First-principles data

With B3LYP-D4/C-PCM with 12 explicit outer waters, we obtain for aqueous [Fe(C2H8N2)2(H2O)2]³⁺ (octahedral, doublet, ligand bound by 4 amine N; ligand, in any protonation state: ethylenediamine) a mean iron–amine nitrogen bond length of 1.995 Å, a mean Fe–O(H2O) bond length of 1.965 Å, a number of H-bonds donated to outer-shell waters of 10 and a number of H-bonds accepted from outer-shell waters of 1.